{"compound": "Al2O3 with a largely disordered RuSc overlayer, interfacial oxygen 4.5 nm⁻²", "method": "DFT-r2SCAN", "remark": "a learned potential made the glass", "electrode work function (WF) after interface cleavage [eV]": 3.208}
{"compound": "ZrO2 with a crystalline Nb3Al overlayer, interfacial oxygen 7 nm⁻²", "method": "DFT-r2SCAN", "remark": "a learned potential made the glass", "electrode work function (WF) after interface cleavage [eV]": 4.856, "work per unit area to separate the interface without relaxation [J/m2]": 3.344}